Sc2GaAl in Pmma was studied in DFT-r2SCAN, where its bare Drude plasma energy equals 3.55 eV, its minimum Drude plasma frequency over polarization directions equals 3.42 eV, its lowest plasmon energy ħω_pl equals 14.44 eV, its Q_LSP (−ε′/ε″) at 633 nm equals 0.08, its fraction of incident sunlight absorbed by an opaque specimen equals 42 % and its VLT (10 nm film) equals 18 %.
Within r2SCAN+rVV10, Sb4SeY5 in Immm is found to have a bare Drude plasma energy of 3.23 eV, a minimum Drude plasma frequency over polarization directions of 3.08 eV, a lowest plasmon energy ħω_pl of 0.87 eV, a photon-energy span of the clear window above the plasmon of 0.00 eV, a fraction of incident sunlight absorbed by an opaque specimen of 62 % and a VLT (10 nm film) of 37 %.
Within DFT-r2SCAN, AuGaLa in Imm2 is found to have a bare Drude plasma energy of 2.93 eV, a minimum Drude plasma frequency over polarization directions of 2.82 eV, a lowest plasmon energy ħω_pl of 12.50 eV, a fraction of incident sunlight absorbed by an opaque specimen of 45 %, a VLT (10 nm film) of 24 % and a hyperbolic spectral bandwidth Δ(ħω) of 0.00 eV.
Within DFT-r2SCAN, Be5Sc in P6/mmm is found to have a bare Drude plasma energy of 5.43 eV, a minimum Drude plasma frequency over polarization directions of 5.36 eV, a lowest plasmon energy ħω_pl of 17.27 eV, a fraction of incident sunlight absorbed by an opaque specimen of 44 %, a VLT (10 nm film) of 33 % and a hyperbolic spectral bandwidth Δ(ħω) of 0.00 eV.
AgNTi3 in Pm-3m was studied in DFT-r2SCAN, where its bare Drude plasma energy equals 2.48 eV, its lowest plasmon energy ħω_pl equals 13.50 eV, its fraction of incident sunlight absorbed by an opaque specimen equals 46 %, its VLT (10 nm film) equals 20 % and its average imaginary part of the interband relative permittivity (800–2500 nm) equals 28.
Au2Zn15Zr2 in R-3m was studied in DFT-r2SCAN, where its bare Drude plasma energy equals 3.88 eV, its minimum Drude plasma frequency over polarization directions equals 3.78 eV, its lowest plasmon energy ħω_pl equals 13.20 eV, its fraction of incident sunlight absorbed by an opaque specimen equals 41 %, its VLT (10 nm film) equals 23 % and its hyperbolic spectral bandwidth Δ(ħω) equals 0.00 eV.
IrLaO6Ra2 in Fm-3m was studied in DFT-r2SCAN, where its bare Drude plasma energy equals 1.60 eV, its lowest plasmon energy ħω_pl equals 0.90 eV, its photon-energy span of the clear window above the plasmon equals 1.19 eV, its fraction of incident sunlight absorbed by an opaque specimen equals 80 %, its VLT (10 nm film) equals 80 % and its average imaginary part of the interband relative permittivity (800–2500 nm) equals 0.20.
Ni2IrZn8 in Cmmm was studied in DFT-r2SCAN, where its bare Drude plasma energy equals 5.59 eV, its minimum Drude plasma frequency over polarization directions equals 5.27 eV, its lowest plasmon energy ħω_pl equals 14.33 eV, its Q_LSP (−ε′/ε″) at 633 nm equals 0.68, its fraction of incident sunlight absorbed by an opaque specimen equals 33 % and its VLT (10 nm film) equals 34 %.